[r2SCAN] Cs4MgZnO4 [I222]: volume = 22.9 Å³ per atom
[r2SCANh] Tl2CdAs2Te5 [P3m1]: net moment = 0.00 μB per atom